Simulation summary

## Pd5Mo (space group P-62m)
EAM (force field) results
remark: without LO-TO splitting
highest phonon wavenumber at q = 0 (without LO–TO splitting): 198 1/cm